crystal	symmetry	case	theory	result
CoV	Cmmm, #65	-	HSE	DOS near EF (about ±0.4 eV) 0.854 states/eV per atom; highest zone-center phonon frequency of the computed cell 310.6 1/cm
SnCu2SeTe2	Cmc2_1, #36	lattice fixed to that of Cu2GeSeTe2	GGA-PBEsol	DOS near EF (about ±0.4 eV) 0.275 states/eV per atom
GaInAg4O8	I-4, #82	-	DFT-LDA	DOS near EF (about ±0.4 eV) 0.473 states/eV per atom
CdCaSi	P4/nmm, #129	-	r2SCAN+D3(BJ)-ATM	DOS near EF (about ±0.4 eV) 0.188 states/eV per atom
RuCo3Sr8	Pm-3m, #221	-	PBEsol+SOC	DOS near EF (about ±0.4 eV) 1.848 states/eV per atom; maximum spin magnetic moment on a single atom 0.862 μB; maximum absolute local orbital moment 0.175 μB
ZnSr3	P4/mmm, #123	-	GGA-PBEsol	DOS near EF (about ±0.4 eV) 0.993 states/eV per atom
BaSrAu4	C2/m	-	GGA-PBEsol	DOS near EF (about ±0.4 eV) 0.372 states/eV per atom
BiRh2Mn2Sb	P-4m2, #115	-	HSE	DOS near EF (about ±0.4 eV) 0.514 states/eV per atom; spin polarization near the Fermi level -3.13 %; maximum spin magnetic moment on a single atom 4.410 μB; MnRhSb–MnRhBi mixing energy (F-43m endmembers as reference) 1.686 meV atom⁻¹
ZnSn2O3	C2/m, #12	-	vdW-DF-cx	DOS near EF (about ±0.4 eV) 0.176 states/eV per atom
Zr2N	Pnnm, #58	-	vdW-DF	DOS near EF (about ±0.4 eV) 0.548 states/eV per atom
RhCoTa	C2/m, #12	-	r²SCAN	DOS near EF (about ±0.4 eV) 0.678 states/eV per atom; highest zone-center phonon frequency of the computed cell 261.7 1/cm; TaRh2–TaCo2 mixing energy (C2/m endmembers as reference) 52.05 meV atom⁻¹
In5AlN4As2	P3m1	-	MGGAC	DOS near EF (about ±0.4 eV) 0.123 states/eV per atom
SnCu5	P2/m, #10	-	r²SCAN	DOS near EF (about ±0.4 eV) 0.267 states/eV per atom
Ni2AuSi	I4/mcm, #140	-	HSE	DOS near EF (about ±0.4 eV) 0.333 states/eV per atom
Al3NiW2	R-3m, #166	-	HSE	DOS near EF (about ±0.4 eV) 0.278 states/eV per atom
CaGeIn4Se8	R3m, #160	-	r2SCAN+D3(BJ)	DOS near EF (about ±0.4 eV) 0.132 states/eV per atom
Ag4InBi3Sb4	Pm	-	AM05	DOS near EF (about ±0.4 eV) 0.416 states/eV per atom
Sc2Pt4ZnCd	Cmmm	-	WC	DOS near EF (about ±0.4 eV) 0.339 states/eV per atom
CoAl2	Fm-3m	-	DFT-LDA	DOS near EF (about ±0.4 eV) 0.575 states/eV per atom
Zn2Sc	Cmmm, #65	-	HSE	DOS near EF (about ±0.4 eV) 0.485 states/eV per atom
BiCd2Ag3O6	C2/m, #12	-3% (010) biaxial strain	GGA-PBEsol	DOS near EF (about ±0.4 eV) 0.224 states/eV per atom; E(ε) − E(0) 18.20 meV atom⁻¹; ⟨σ∥⟩ (tension positive) -6.311 GPa
ZnCu4Hf	F-43m, #216	-	DFT-LDA	DOS near EF (about ±0.4 eV) 0.282 states/eV per atom
Zn2Ag3CuY	Fmm2, #42	-	r²SCAN	DOS near EF (about ±0.4 eV) 0.414 states/eV per atom; highest zone-center phonon frequency of the computed cell 218.1 1/cm; YCu4Zn2–YAg4Zn2 mixing energy (I4/mmm endmembers as reference) 17.39 meV atom⁻¹
SrTaO3	P4/mbm	-	GGA-PBEsol	DOS near EF (about ±0.4 eV) 0.233 states/eV per atom; GH 85.73 GPa; Young's modulus (Voigt–Reuss–Hill average) 222.7 GPa; single-crystal elastic constant C11 263.7 GPa; single-crystal elastic constant C12 144.0 GPa; single-crystal elastic constant C13 110.8 GPa
Sn2TiZr4Hf	C2/m, #12	-	DFT-LDA	DOS near EF (about ±0.4 eV) 1.283 states/eV per atom
TiTaC2	P-3m1	-	r²SCAN	DOS near EF (about ±0.4 eV) 0.250 states/eV per atom
GaInMg6Sr	P4mm, #99	-	HSE	DOS near EF (about ±0.4 eV) 0.333 states/eV per atom; GH 21.18 GPa; Young's modulus (Voigt–Reuss–Hill average) 53.56 GPa; highest zone-center phonon frequency of the computed cell 248.3 1/cm; SrMg6Ga2–SrMg6In2 mixing energy (P4/mmm endmembers as reference) 1.023 meV atom⁻¹; ν (Hill average) 0.265
VAu5	P2/m	-	HSEsol	DOS near EF (about ±0.4 eV) 0.280 states/eV per atom; maximum spin magnetic moment on a single atom 2.634 μB
TaNi2	Cmcm	on the lattice of TaPt2	SOGGA	DOS near EF (about ±0.4 eV) 0.548 states/eV per atom
Ru3Nb2Y	P4/mmm, #123	-	r²SCAN	DOS near EF (about ±0.4 eV) 0.760 states/eV per atom
HfTi2Se6	P-31m	-	r²SCAN	DOS near EF (about ±0.4 eV) 0.249 states/eV per atom
MgCdSc8Zr2	I4/mmm	+1.6% biaxial strain in the (110) plane, other dimensions held	GGA-PBEsol	DOS near EF (about ±0.4 eV) 1.443 states/eV per atom; E(ε) − E(0) 5.626 meV atom⁻¹; ⟨σ∥⟩ (tension positive) 2.326 GPa